Simulation summary

[GGA-PBE] Na2H(OH) in Pnma: elastic shear modulus = 11.7 GPa, Young modulus = 30 GPa
[r²SCAN] Ti2EuNaO6 in Cm: mean atomic volume = 11.3 Å3/atom